Calculated properties

According to r2SCAN+D3(BJ), Sb substituting for Mo in WMoS4 [P-6m2] (1 in 4) has a substitutional energy of 5.7 eV.
At the PBE level, a S-for-Se substitution in pyrite-type osmium diselenide (1/16 substitution) (remark: doubtful: it includes the strain energy of another functional's geometry) shows a substitutional energy of -0.4 eV.
According to PBEsol, a Cl-for-N substitution in titanium(III) nitride (1/16 substitution) has a substitutional energy of 4.0 eV.
According to LDA, a Ge-for-P substitution (next to 1 Al, 2 B and 1 P) in monoclinic AlBP2 [C2/m] (1/24 substitution) (remark: doubtful: it includes the strain energy of another functional's geometry) has a substitutional energy of 0.8 eV.
According to PET-OMAD-S (machine-learned potential), Se substituting for N in gamma-Ge3N4 [Fd-3m] (1 in 16) has a substitutional energy of 3.4 eV.
According to r2SCAN, Cl substituting for O (site 3 of 3) in Li3AsO4 [Pmn21] (1 in 16) has a substitutional energy of 3.5 eV.
According to PW91, a Si-for-Al substitution in rhombohedral ordered Sc0.5Al0.5N [R-3m] (1/7 substitution) (remark: doubtful: it includes the strain energy of another functional's geometry) has a substitutional energy of 2.0 eV.
According to LDA, a S-for-Se substitution (next to 3 Bi) in triclinic Bi2MnSe2Te2 [P1] (1/8 substitution) (remark: doubtful: it includes the strain energy of another functional's geometry) has a substitutional energy of -0.1 eV.
According to r2SCAN, a Pb-for-In substitution (site 1 of 2) in rhombohedral Al2AsIn2Sb3 [R3m] (1/8 substitution) (remark: doubtful: it includes the strain energy of another functional's geometry) has a substitutional energy of 1.2 eV.
At the r2SCAN level, Sc substituting for Th in BaThBr6 [Pmma] (1 in 4) (remark: doubtful: it includes the strain energy of another functional's geometry) shows a substitutional energy of 3.9 eV.
According to PBE+D3(BJ), a Si-for-Sb substitution in trigonal ordered GaAs0.5Sb0.5 [P3m1] (1/9 substitution) (remark: doubtful: it includes the strain energy of another functional's geometry) has a substitutional energy of 0.5 eV.
According to PBEsol, a Ge-for-Si substitution (5-fold site) in monoclinic CaIn2Si2 [P2] (1/12 substitution) has a substitutional energy of -0.4 eV.
At the r2SCAN level, Sb substituting for Si (site 2 of 4) in TiSi4C5 [R3m] (1 in 16) shows a substitutional energy of 3.5 eV.
At the SCAN level, a Bi-for-Ta substitution in tetragonal Nb2Ru2TaW [P4mm] (1/4 substitution) (remark: doubtful: it includes the strain energy of another functional's geometry) shows a substitutional energy of 3.0 eV.
At the PBE+D3(BJ) level, Cd substituting for Ga (next to 1 Ga and 3 S) in Ga2SeS [P-6m2] (1 in 16) shows a substitutional energy of 1.1 eV.
According to PBE, Bi substituting for Cd in defect chalcopyrite CdGa2Se4 [I-4] (1 in 5) has a substitutional energy of 2.0 eV.
At the r2SCAN level, In substituting for Sn (next to 4 Sn) in Sn2SiGe3 [P3m1] (1 in 12) shows a substitutional energy of -0.2 eV.
At the PBE level, a Sb-for-S substitution (next to 3 Cr and 1 Cu) in tetragonal AlCr4CuS8 [I-4m2] (1/16 substitution) shows a substitutional energy of 2.6 eV.
According to PET-OMat-S (machine-learned potential), Sb substituting for Hg in CdHgTe2 [R3m] (1 in 7) has a substitutional energy of 0.9 eV.
At the PBE level, a Ba-for-Sr substitution in hexagonal Be3O4Sr [P-62c] (1/6 substitution) shows a substitutional energy of 0.5 eV.
According to PBEsol, a Pt-for-Os substitution in B2 OsTi [Pm-3m] (1/16 substitution) has a substitutional energy of 0.0 eV.
At the rVV10 level, a Ge-for-Si substitution in rhombohedral MgSiTe3 [R3m] (1/7 substitution) shows a substitutional energy of -0.3 eV.
At the MACE-MPA-0 (machine-learned potential) level, Zn substituting for Na in rock-salt NaF [Fm-3m] (1 in 16) shows a substitutional energy of 1.8 eV.
According to PBE+D3(BJ), a Hg-for-Al substitution in trigonal AlGaInP3 [P3m1] (1/4 substitution) (remark: doubtful: it includes the strain energy of another functional's geometry) has a substitutional energy of 2.2 eV.
According to r2SCAN+D3(BJ), an Al-for-Ti substitution in 1T-titanium disulphide [P-3m1] (1/9 substitution) has a substitutional energy of 2.2 eV.
At the revPBE+D3(BJ) level, Ge substituting for Al in In2GaAlO6 [P-6m2] (1 in 4) (remark: doubtful: it includes the strain energy of another functional's geometry) shows a substitutional energy of 4.6 eV.
At the PBEsol level, a Zn-for-Al substitution in Heusler AlMn2V (1/8 substitution) (remark: doubtful) shows a substitutional energy of 1.2 eV.
At the PBE level, a Cd-for-Na substitution (site 2 of 2) in rhombohedral BiNa2O6Sb [R3] (1/8 substitution) shows a substitutional energy of 1.3 eV.
According to PBEsol, a Ge-for-Al substitution (next to 10 Al and 2 Ni) in orthorhombic nickel trialuminide [Cmmm] (1/24 substitution) has a substitutional energy of 0.3 eV.
At the PBEsol level, a Pb-for-In substitution in hexagonal InNTi2 [P63/mmc] (1/8 substitution) shows a substitutional energy of 0.7 eV.
According to r2SCAN+rVV10, a Fe-for-Co substitution (site 1 of 2) in monoclinic Co4RuSi10 [C2/m] (1/8 substitution) has a substitutional energy of 0.9 eV.
At the MACE-MPA-0 (machine-learned potential) level, a Si-for-As substitution (site 2 of 3) in triclinic As3Be4Ca2P [P1] (1/15 substitution) shows a substitutional energy of 1.6 eV.